| formula | symmetry | system | theory | remark | highest Γ-point phonon frequency [1/cm] |
|---|---|---|---|---|---|
| GeSi2 | I4_1/amd, tetragonal | -2% axial strain in the [100] direction | GGA-PBEsol | without LO-TO splitting | 493 |